Q: What does sX-LDA give for the (11-20) surface plane of CsBiSTe (R3m) (13.0 Å slab) (remark: doubtful: it includes the strain energy of another functional's geometry)?
A: The γ_surf is 0.32 J/m².

Task: estimate the PBEsol result for the (010) surface plane of double perovskite Ca2AlNbO6 (8.1 Å slab).
Answer: valence band maximum below the vacuum level 5.94 eV

Task: estimate the SevenNet-l3i5 (machine-learned potential) result for a Pb dopant on a Si site in ScPd5Si (P4/mmm) (sublattice concentration 1/4).
Answer: substitution energy E_sub 2.84 eV

Task: estimate the rVV10 result for a 2D form of ZnPS3 (R-3) (1-layer).
Answer: valence band maximum below the vacuum level 6.22 eV

Task: estimate the PBEsol result for MgCu2Zn4 (I4/mmm).
Answer: density of states N(E) averaged over approximately E_F ± 0.2 eV 0.306 states/eV per atom

Task: estimate the PET-OMat-S (machine-learned potential) result for K substituting for Sr (12-fold site) in Sr2Ta2O7 (Cmcm) (1 in 8).
Answer: substitution energy E_sub 3.41 eV

Q: What does HISS give for TiSnS4 (P21/c) (remark: doubtful)?
A: The calculated electronic band gap is 0.37 eV.

Task: estimate the PBEsol result for Ti3Co2Ga3 (P-62m).
Answer: calculated electronic band gap 0.00 eV

Task: estimate the HSE06 result for a neutral Al monovacancy (next to 2 Al and 8 Mg) in BaMg9Al3 (P-1) (26-atom host supercell).
Answer: density of states N(E) averaged over approximately E_F ± 0.4 eV 0.357 states/eV per atom

Q: What does HSE06 give for a Te dopant on a Cl site (site 1 of 2) in Cs2AgPbCl6 (I4/m) (sublattice concentration 1/18)?
A: The density of states N(E) averaged over approximately E_F ± 0.4 eV is 0.251 states/eV per atom.

Task: estimate the PBEsol result for a slab model of the (100) surface of Ca2Au2Zn (thickness: approx. 11 Å, indexing: ordered cell, substitution: Ba for outermost Ca) (remark: doubtful).
Answer: density of states N(E) averaged over approximately E_F ± 0.2 eV 0.587 states/eV per atom

Task: estimate the HSE06 result for the (001) surface plane of NbGe (P2_13) (12.7 Å slab).
Answer: calculated electronic band gap 0.00 eV

Q: What does PBEsol give for the (110) surface plane of MgZrZn2 (Fm-3m) (16.1 Å slab)?
A: The density of states N(E) averaged over approximately E_F ± 0.2 eV is 0.448 states/eV per atom.

Task: estimate the r2SCAN+D3(BJ)-ATM result for a neutral Rb monovacancy in Rb2CuF5 (P4/mmm) (32-atom host supercell).
Answer: calculated max. energy gap near E_F 1.009 eV and calculated energy separation between the highest filled and lowest empty states 0.000 eV

Task: estimate the SevenNet-l3i5 (machine-learned potential) result for Tl4NiPtBr8 (I4/mmm).
Answer: G_Hill 5.80 GPa, Hill-averaged Young's modulus 15.07 GPa, largest normal-mode wavenumber at the simulation cell's Brillouin-zone center 237.2 cm⁻¹, mixing energy relative to Tl2PtBr4 and Tl2NiBr4 in the P4/mmm structure 0.112 meV/atom, ν (Hill average) 0.298 and longitudinal wave speed c_L in a polycrystal 1.910 km s⁻¹

Q: What does HSE06 give for the (110) surface plane of MgGeN2 (I-42d) (8.3 Å slab)?
A: The electron affinity is 3.02 eV.